DFT (r2SCAN) run on InGaZnO4 quenched into the amorphous state at 270 K ps⁻¹, In atom (bonded to 5 O and 1 H; to 6 O without the defect; 1.92 Å from the defect) at an O vacancy holding one H (charge +1; as H on metal; the missing O was bonded to 1 In, 1 Ga and 2 Zn; nearest metals Zn at 1.6 Å, In at 2.2 Å, Zn at 2.6 Å, Ga at 3.1 Å and In at 3.4 Å) (remark: such values missed their lab check, which had only other elements; a learned potential made the glass; includes a lasting rearrangement of the glass) finished: ¹¹⁵In quadrupolar coupling constant C_Q = -95 MHz, η (EFG) = 0.89
DFT (r2SCAN) run on amorphous InGaZnO_x (In/Ga/Zn molar ratio 2/2/1), In atom (bonded to 5 O and 1 H; to 5 O without the defect; 1.90 Å from the defect) at interstitial H (charge -1; as H on metal; nearest metals In at 1.8 Å, In at 1.9 Å, Ga at 2.7 Å, Ga at 3.2 Å and In at 3.4 Å) (remark: such values missed their lab check, which had only other elements; a learned potential made the glass; usually not the lowest form at this charge) finished: ¹¹⁵In quadrupolar coupling constant C_Q = 193 MHz, η (EFG) = 0.58
LAK on r²SCAN geometries run on amorphous InGaZnO_x (In/Ga/Zn molar ratio 2/1/1), In atom (bonded to 5 O; 3.91 Å from the defect) at an O vacancy (charge +2; the missing O was bonded to 1 In, 1 Ga and 1 Zn; nearest metals Ga at 2.1 Å, Zn at 2.1 Å, In at 2.3 Å, In at 3.7 Å and In at 3.8 Å) (remark: such values missed their lab check, which had only other elements; a learned potential made the glass) finished: ¹¹⁵In quadrupolar coupling constant C_Q = -271 MHz
HSE06 on r²SCAN geometries run on amorphous ternary oxide containing indium and gallium in a mole ratio of 3 to 1, In atom (with a share of the trapped electrons; neighbours O at 2.12, 2.16, 2.17, 2.20 and 2.47 Å; nearest metal Ga at 2.77 Å; 3.69 Å from the defect) at an O vacancy holding one H (charge -1; as H on metal; the missing O was bonded to 3 In and 1 Ga; nearest metals In at 2.1 Å, Ga at 2.2 Å, In at 2.5 Å, In at 2.7 Å and In at 3.7 Å) (remark: such values missed their lab check, which had only other elements; a learned potential made the glass; it may ionize in a larger cell; metals trap two of the electrons, and in HSE06 such forms are almost never as stable as charge +1) finished: ¹¹⁵In quadrupolar coupling constant C_Q = 189 MHz, η (EFG) = 0.64
LAK on r²SCAN geometries run on amorphous ternary oxide containing indium and gallium in a mole ratio of 1 to 1, In atom (bonded to 6 O; 3.64 Å from the defect) at interstitial H (charge -1; as H on metal; nearest metals In at 1.9 Å, In at 2.3 Å, In at 2.7 Å, In at 3.2 Å and Ga at 3.4 Å) (remark: such values missed their lab check, which had only other elements; a learned potential made the glass; usually not the lowest form at this charge) finished: ¹¹⁵In quadrupolar coupling constant C_Q = -356 MHz
LAK on r²SCAN geometries run on amorphous InGaZnO_x (In/Ga/Zn molar ratio 1/3/2), In atom (bonded to 4 O; 3.08 Å from the defect) at interstitial H (charge +1; as a hydroxyl; nearest metals Zn at 2.4 Å, Ga at 2.4 Å, In at 2.7 Å, Zn at 3.1 Å and In at 3.1 Å) (remark: such values missed their lab check, which had only other elements; a learned potential made the glass) finished: ¹¹⁵In quadrupolar coupling constant C_Q = -207 MHz
LAK on r²SCAN geometries run on amorphous InGaZnO_x (In/Ga/Zn molar ratio 2/1/3), In atom (bonded to 4 O and 1 H; to 5 O without the defect; 1.79 Å from the defect) at an O vacancy holding one H (charge +1; as H on metal; the missing O was bonded to 2 In and 2 Zn; nearest metals In at 1.9 Å, Zn at 1.9 Å, In at 2.4 Å, Zn at 2.4 Å and Zn at 3.7 Å) (remark: such values missed their lab check, which had only other elements; a learned potential made the glass) finished: ¹¹⁵In quadrupolar coupling constant C_Q = -274 MHz
DFT (r2SCAN) run on amorphous InGaZnO_x (In/Ga/Zn molar ratio 4/1/1), In atom (bonded to 5 O at 2.10 to 2.22 Å), quenched sample no. 4, free of defects (remark: such values missed their lab check, which had only other elements; a learned potential made the glass) finished: ¹¹⁵In quadrupolar coupling constant C_Q = 331 MHz, η (EFG) = 0.07
LAK on r²SCAN geometries run on amorphous ternary oxide containing indium and zinc in a mole ratio of 1 to 1, In atom (bonded to 5 O at 2.07 to 2.25 Å), quenched sample no. 4, free of defects (remark: such values missed their lab check, which had only other elements; a learned potential made the glass) finished: ¹¹⁵In quadrupolar coupling constant C_Q = 178 MHz
DFT (r2SCAN) run on amorphous InGaZnO_x (In/Ga/Zn molar ratio 5/1/3), In atom (bonded to 5 O; to 6 O without the defect; 2.44 Å from the defect) at an O vacancy (charge +2; the missing O was bonded to 4 In; nearest metals In at 2.2 Å, In at 2.4 Å, In at 2.4 Å, In at 2.4 Å and Zn at 3.6 Å) (remark: such values missed their lab check, which had only other elements; a learned potential made the glass) finished: ¹¹⁵In quadrupolar coupling constant C_Q = -164 MHz, η (EFG) = 0.67
LAK on r²SCAN geometries run on amorphous InGaZnO_x (In/Ga/Zn molar ratio 2/1/2), In atom (bonded to 5 O; to 6 O without the defect; 2.60 Å from the defect) at an O vacancy holding two H (charge +2; as one H on metal and a hydroxyl; the missing O was bonded to 2 In, 1 Ga and 1 Zn; nearest metals Zn at 1.9 Å, In at 2.2 Å, Ga at 2.4 Å, In at 2.6 Å and Zn at 3.2 Å) (remark: such values missed their lab check, which had only other elements; a learned potential made the glass) finished: ¹¹⁵In quadrupolar coupling constant C_Q = -179 MHz
LAK on r²SCAN geometries run on amorphous InGaZnO_x (In/Ga/Zn molar ratio 10/1/1), In atom (bonded to 4 O at 2.04 to 2.17 Å), quenched sample no. 2, free of defects (remark: such values missed their lab check, which had only other elements; a learned potential made the glass) finished: ¹¹⁵In quadrupolar coupling constant C_Q = 256 MHz